Calculated properties

Calculations on the 2nd intermediate of V-O scission in V2O5 wet etching (etchant HCl, water solvent, cluster model VO(OH)2-OVO(OH)2) (3 further explicit waters, etchant at 1 mol/L, its parts already together, a path on which the metal first binds the new group; at this point: with the bond whole and a new group other than water on the metal) with B3LYP-D4/C-PCM yield a V-O bond distance (bond to the leaving group) of 1.846 Å, a V–Cl bond distance (new bond) of 2.248 Å and an angle between the newly bound group and the leaving group at the reaction center of 110 degrees.

Calculations on the etch step (*Ge)GeF3 + H2O(g) → *GeH + GeF3(OH)(g) (H2O breaking the last Ge-Ge back bond; once the site has reacted with 2 F2) on F-covered Ge(110) with one adatom bound to each topmost Ge (supercell cross-section 1.36 nm²) with r2SCAN+rVV10 (remark: this method missed its lab check on barriers; a higher saddle may lie on the way; may include the relief of strain in an etched pit; other bonds change too; the saddle covers only a later part of the step; the saddle covers only part of the step) yield an Ea,rev (from adsorbed products) of 0.78 eV.

Calculations on a magnesium substitutional on gallium neighboring lithium in an interstitial position (Mg_Ga–Li_i) in zinc-blende gallium(III) arsenide (F-43m) (charge 0, C2v symmetry, local vibrational mode: the 4th highest of 6) with r²SCAN yield a harmonic vibrational frequency of 350 cm-1, a harmonic frequency with ⁶Li replacing ⁷Li at the defect's Li site of 351 cm-1 and a harmonic frequency with ²⁶Mg replacing ²⁴Mg at the defect's Mg site of 340 cm-1.

Calculations on the reaction Fe(CO)5 → Fe(CO)4* + CO (neutral ligand's displacement) on hydroxylated (0001) surface of α-Al2O3 with a bridging OH density of 15.3 nm⁻² (periodic surface cell, 1.37 nm²) with transition-state theory on rev-vdW-DF2//r2SCAN+rVV10 (remark: not checked against measurements) yield a log10 of the number of barrier crossings per second per free site from the gas at 1 Torr, 100 °C of -16.1, a log10 of the number of barrier crossings per second per free site from the gas at 1 Torr, 200 °C of -12.3, a log10 of the number of barrier crossings per second per free site from the gas at 1 Torr, 300 °C of -9.8, a log10 of the number of barrier crossings per second per free site from the gas at 1 Torr, 400 °C of -8.0, a log10[k(100 °C)/s⁻¹], starting from the adsorbed state of -9.7 and a log10[k(200 °C)/s⁻¹], starting from the adsorbed state of -4.8.

Calculations on the band of the twist of CH2 bonded to C and Mo (mixed with the rock of CH3 bonded to C; one mode per cell) at the reacting site after the step O-MoCl4* + BEt3 → O-MoEtCl3* + BEt2Cl (earlier: MoCl5 binds at O-H and loses Cl as HCl) on OH-terminated α-cristobalite SiO2(101) with 4.9 single Si-OH groups per nm² (supercell cross-section 1.6 nm²) with PBEsol (remark: not checked against measurements; the product may have lower forms) yield an infrared intensity I⊥ (per cell, field perpendicular to the surface plane) of 0.4 km/mol.

With dielectric-dependent range-separated hybrid r2SCAN, we obtain for Cl on S's site beside Cl on S's site in the same plane in free-standing monolayer 2H-MoS2 (remark: a charge is only barely stable; such values missed their lab check) an acceptor ionization energy (0/-) of 2.63 eV, a (0/-) thermodynamic transition level below the conduction band edge of 0.13 eV and an ε(0/-1) vs. vacuum of -4.03 eV.

With r²SCAN, we obtain for an O atom (of a hydroxyl; neighbours Ga at 1.93 Å (which has 4 O), In at 2.21 Å (5 O); H at 0.974 Å; 0.97 Å from the defect) at interstitial H (charge +1; as a hydroxyl; nearest metals Ga at 2.4 Å, Ga at 2.6 Å, In at 2.6 Å, Zn at 2.8 Å and In at 3.3 Å) in amorphous In-Ga-Zn oxide (In:Ga:Zn = 1:4:1) (remark: not checked against measurements; a learned potential made the glass; includes a lasting rearrangement of the glass; without the cell's charged background, about 0.2 eV higher per unit of positive charge; with the core hole its sign may differ) an initial-state O 1s core-level binding energy shift relative to the O average in the defect-free film of 1.07 eV and an initial-state oxygen 1s core-electron binding energy minus that of the same atom without the defect of 1.37 eV.

Calculations on the reaction of SiH3-OH with water, assisted by H3PO4, that cleaves its Si-O bond in aqueous solution (explicit solvation by 3 further H2O, 1 mol dm⁻³ etchant, by an associative mechanism) with LC-ωPBE-D3(BJ)/SMD//B3LYP-D4 (remark: this method missed its lab check; the change with temperature is unreliable) yield a log10 of the per-bond transition state theory rate in s⁻¹ at 80 °C in 1 M etchant of 3.6 and a log10 of the per-bond transition state theory rate in s⁻¹ at 160 °C in 1 M etchant of 3.9.

Calculations on the etch step (*C)3Si• + CH2F2(g) → (*C)3SiF + CH2F(g) (the dangling bond taking F from CH2F2) on 4H-SiC(0001) surface with each topmost Si atom terminated by one H atom (supercell cross-section 0.98 nm²) with RPBE//r2SCAN+rVV10 (remark: r2SCAN+rVV10 missed its lab check on barriers; on the hexagonally stacked one of this polytype's two terraces; semilocal DFT tends to lower or remove radicals' barriers) yield an E_act (adsorbed reactants → TS) of 0.85 eV, an E(TS) − E(separated reactants) of 0.90 eV, an Ea,rev (from adsorbed products) of 2.02 eV and a largest forward energy span between any two states of the reaction profile, including desorption of 0.90 eV.

Calculations on a Ga atom (bonded to 5 O; 3.37 Å from the defect) at interstitial H (charge -1; as H on metal; nearest metals In at 1.8 Å, In at 2.2 Å, Zn at 2.8 Å, In at 3.2 Å and Ga at 3.4 Å) in a-In–Ga–Zn–O with cation ratio In:Ga:Zn = 3:2:1 with r²SCAN (remark: not checked against measurements; a learned potential made the glass; usually not the lowest form at this charge; without the cell's charged background, about 0.2 eV higher per unit of positive charge; with the core hole its sign may differ) yield an initial-state Ga 1s core-level binding energy shift relative to the Ga average in the defect-free film of 0.01 eV and an initial-state gallium 1s core-electron binding energy minus that of the same atom without the defect of -0.12 eV.

Calculations on the 36 Ga atoms in a-In–Ga–Zn–O with cation ratio In:Ga:Zn = 2:3:1 (defect-free, melt-quenched sample 6) with HSE06 on r2SCAN geometries (remark: such values missed their lab check; a learned potential made the glass) yield a mean abs(C_Q) of Ga-71 over all sites of 18.0 MHz, a site-averaged magnitude of the ⁷¹Ga NMR quadrupolar coupling C_Q (23 sites with 4 O in the first coordination shell) of 19.1 MHz and a site-averaged magnitude of the ⁷¹Ga NMR quadrupolar coupling C_Q (13 sites with 5 O in the first coordination shell) of 16.1 MHz.

With G0W0@ωB97X-D3(BJ)//ωB97X-D3(BJ), we obtain for gaseous TaCl4(hfac) (name: tetrachloro(hexafluoroacetylacetonato)tantalum) (remark: not checked against measurements) an ionization energy of occupied level 25, counted from the highest, degenerate levels grouped of 21.8 eV, an ionization energy of occupied level 26, counted from the highest, degenerate levels grouped of 22.8 eV, an ionization energy of occupied level 27, counted from the highest, degenerate levels grouped of 24.5 eV, an ionization energy of occupied level 28, counted from the highest, degenerate levels grouped of 24.8 eV, an ionization energy of occupied level 29, counted from the highest, degenerate levels grouped of 25.4 eV and an ionization energy of occupied level 30, counted from the highest, degenerate levels grouped of 25.5 eV.

Calculations on the gas-phase Rh(hfac)(CO)2 + NH3 oxidative addition yielding RhH(hfac)(NH2)(CO)2 (hfac: hexafluoroacetylacetonate) with ωB97X-D3(BJ) yield an entropy change of the reaction at 298 K and 1 bar of -144.4 J/(mol K) and a ΔZPE of reaction of 1.9 kJ mol⁻¹.

With r2SCAN+rVV10//rev-vdW-DF2, we obtain for Ti(CH3)Cl3 adsorbed on Si-terminated C54-TiSi2(111) precovered with 3.7 N(CH3)2 per nm² (1.36 nm² cell) (remark: a rough estimate, and no saddle) a molecular penetration barrier of the covering layer, gas-phase reference of 0.15 eV.

With HSE06, we obtain for arsenic vacancy near the Al2O3/In0.5Ga0.5As(110) interface (interface 1 (Al2O3 on the upper (110) face of In0.5Ga0.5As), 3.1 Å into In0.5Ga0.5As, bonded to 2 Ga + 2 In) (remark: one site in one model; includes a wider rearrangement of the stack; not converged with the cell's size; this method missed its lab check; includes rebonding) a defect level above the In0.5Ga0.5As VBM for a change of charge from +1 to 0 with atoms frozen in the initial-state geometry of 0.97 eV, an energy gained by relaxing the defect in charge state 0 from the geometry of charge state +1 of 0.54 eV, a defect level above the In0.5Ga0.5As VBM for a change of charge from 0 to +1 with atoms frozen in the initial-state geometry of 0.01 eV, an energy gained by relaxing the defect in charge state +1 from the geometry of charge state 0 of 0.43 eV and a ΔQ (+1/0) of 11.4 amu^½ Å.

With r²SCAN, we obtain for an In atom (with a share of the trapped electrons; neighbours O at 2.09, 2.19, 2.21 and 2.57 Å; nearest metal In at 2.74 Å; 1.56 Å from the defect) at an O vacancy with one H 3.9 Å away (charge -1; as H on metal; the missing O was bonded to 2 In and 1 Ga; the metals nearest to the vacant site are In at 1.6 Å, In at 2.0 Å, In at 2.9 Å, In at 3.5 Å and Ga at 3.5 Å) in amorphous InGaZnO4 of low density (5.24 g/cm³) (remark: not checked against measurements; a learned potential made the glass; metals trap two of the electrons, and in HSE06 such forms are almost never as stable as charge +1; without the cell's charged background, about 0.2 eV higher per unit of positive charge; with the core hole its sign may differ) an initial-state In 1s core-level binding energy shift relative to the In average in the defect-free film of 0.32 eV and an initial-state indium 1s core-electron binding energy minus that of the same atom without the defect of -0.02 eV.

Calculations on the aqueous equilibrium [ReO3(OH)(H2O)] + C3H4O4 ⇌ [ReO3(C3H3O4)(H2O)2] (ligand, in any protonation state: malonate) with ωB97M-V/SMD//B3LYP-D4 with 12 explicit outer waters (remark: not checked against measurements, and ωB97M-V/SMD's mean absolute error on binding constants is 2.5 log units; a species may have a lower form) yield a log Keq at 25 °C of -2.4 and a standard-state reaction Gibbs free energy (25 °C) of 13.6 kJ mol⁻¹.

Calculations on (Ga, V):ZrO2, antipolar orthorhombic Pbca, Ga/(all cations) = 9.38%, V/(all cations) = 9.38% (unstressed, disorder represented by a single Zr26Ga3V3O64 quasirandom cell) with PBEsol (remark: not checked against measurements; the polar phase is strongly distorted) yield an E − E_Pca2_1 of 42.3 meV per formula unit.

Calculations on the reaction BH2N(C(CH3)(NCH3))(CH3)* → Me-amd* + BH2* on Ni(111) (Me-amd: N,N'-dimethylacetamidinate) with harmonic transition-state theory on optB88-vdW//rev-vdW-DF2 (remark: the same calculation in rev-vdW-DF2 missed its lab check on barriers; a lower, chelated state may have been missed) yield a log10 k_fwd (s⁻¹) at 200 °C of 5.0, a log10 k_fwd (s⁻¹) at 300 °C of 6.5 and a log10 k_fwd (s⁻¹) at 400 °C of 7.5.

Calculations on CH3CCH2 adsorbed on Hf/N-terminated HfN(100) with optB88-vdW//rev-vdW-DF2 (remark: the same calculation in rev-vdW-DF2 missed its lab check) yield an E_form using CH4 gas and H2 gas as references of 2.27 eV.

Calculations on a surface O atom (bonded to 2 Hf, and to C of the adsorbate; 0.2 Å above the adsorbate-free surface's top heavy atom; one of 2 alike) beside intact adsorbed CoCp(CO)2 on clean monoclinic HfO2(001) slab (adsorption density 0.95 nm⁻²) with r2SCAN on r2SCAN+rVV10 geometries (remark: the surface is metastable, as it has a lower form; a bond of the surface opens; less sure, as electrons probably drifted into a level that the hole pulls down) yield a q_Bader(O) with the core hole (hole charge included) of -0.76 e.

Calculations on Pt on Zr's site in monoclinic ZrO2 (P21/c) (charge +2, spin 1, about C1 symmetry, nucleus: O with 3 Zr at 2.05 to 2.20 Å, 2.76 Å from the atom with the most spin) with r2SCAN on HSE06 geometries (remark: a lower, rearranged state exists; the sign means little, as η is near 1) yield a ¹⁷O quadrupole coupling constant of 1.03 MHz.

With BEEF-vdW on rescaled rev-vdW-DF2 geometries, we obtain for one Pd atom in W(110) (substitutional site, top surface layer) (remark: the same calculation in rev-vdW-DF2 missed its lab check on pure metals) a Pd-for-W substitution energy vs. solid palladium and tungsten of -0.30 eV and a segregation energy relative to the equivalent site 4.4 Å below the surface (negative if this site is favored) of -1.64 eV.

Calculations on S_Si with additional H near the SiO2/Si(001) interface of model 3 (located in Si, interface 1 at a distance of 3.7 Å) with HSE06 (remark: one site in one model; this method missed its lab check) yield an a_iso (29Si, atom with the most spin, q = 0) of -289.0 MHz.